Formula  Symmetry  System  Functional  Remark  Workfunction [eV]  observed
(101)-oriented ZrV2Ga4 surface  I4/mmm  8.0 Å film  r2SCAN  -  4.7  -
(11-20)-oriented Mg4RhAu2Ag surface  R-3m  11.3 Å film  PBEsol  -  4.2  -
(100)-oriented Ti2BN surface  Cmcm  7.8 Å film  HSE06  -  3.7  -
(101)-oriented La6Sn3O2 surface  I4/mmm  9.5 Å film  r2SCAN  -  2.1  -
(100)-oriented CoMnS3 surface  P21/m  11.3 Å film  r2SCAN  doubtful  5.6  -
NbFeGe  Pnma  (100) surface, 12.5 Å film  TM  -  4.9  -
Fe2Ge  -  (110)-oriented slab, about 11 Å thick, with Co for the outermost Fe  HSE06  -  4.5  -
Zr2Co2Sn  -  (100)-oriented slab, about 11 Å thick (on the ordered crystal's own axes)  r2SCAN  -  3.4  -
(100)-oriented LaFeCN surface  P4/nmm  7.2 Å film  MS1  -  2.7  -
(010)-oriented CuSbS surface  Pnma  7.9 Å film  PBEsol  -  4.8  -
(10-10)-oriented MgY4Zn2Al surface  R-3m  5.9 Å film  HSEsol  -  3.3  -
Y3Ni2Si2  Immm  (100) surface, 4.0 Å film  r2SCAN+rVV10  -  3.6  -
(010)-oriented Y2GeAs surface  Cmcm  11.1 Å film  LDA  -  4.1  -
Sc4Ru3Si  P4/mmm  (110) surface, 11.4 Å film  SG4  -  4.1  -
Ir3Rh2  I4/mmm  (110) surface, 3.8 Å film  r2SCAN  -  5.5  -
(100)-oriented AuCu2In4 surface  C2/m  10.7 Å film  PBEsol  -  4.2  -
ScPtGa  Pnma  (010) surface, 8.7 Å film  LDA  -  4.3  -
Sr2Pt3Zn6  -  (10-10)-oriented slab, about 13 Å thick (on the ordered crystal's own axes), with Au for the outermost Pt  PBEsol  -  3.5  -
(110)-oriented half-Heusler HfPtPb surface  F-43m  11.3 Å film  TASK  -  3.6  -
(110)-oriented CoPd4Al5 surface  P4/mmm  8.5 Å film  PBEsol  -  4.8  -
(11-20)-oriented Ru2CoNi surface  P-6m2  6.5 Å film  HSE06  doubtful  4.2  -
(10-10)-oriented C14 TiZn2 surface  -  8.6 Å film  r2SCAN  -  4.1  -
(100)-oriented Sn2Si3C2Ge3 surface  I-4m2  3.7 Å film  r2SCAN  doubtful: the cells may differ in a second way, such as a distortion that only some of them made, so their differences needn't come from the stated change  4.5  -
(0001)-oriented Pt2In3 surface  P-3m1  5.5 Å film  v2-sregTM  doubtful  4.3  -
(100)-oriented CuAl2-type dichromium boride surface  -  5.1 Å film  PBEsol+SOC  doubtful: the result may owe much to the strain of another method's geometry  3.8  Cr2B (phase not stated): work function 2.58 eV (298 K)
LaYPdCu  F-43m  (110) surface, 7.5 Å film  optPBE-vdW  -  3.3  -
Au5Cu  -  (100)-oriented slab, about 10 Å thick, with Li for the outermost Au  HSE06  doubtful: this k-mesh is coarse for a metal  3.0  -
(101)-oriented Hf5AlPb2 surface  I4/mcm  12.3 Å film  HSE03  -  3.7  -
MnZrS3  P21/m  (100) surface, 13.9 Å film  HLE17  -  6.4  -
TiSSe  -  atomically thin sheet  BLYP  doubtful  5.1  -
Ir2NiO6  P42/mnm  (001) surface, 18.5 Å film  HSE06  doubtful  5.4  -
(11-20)-oriented Sc4InGeC2 surface  P-6m2  4.9 Å film  LDA  -  3.4  -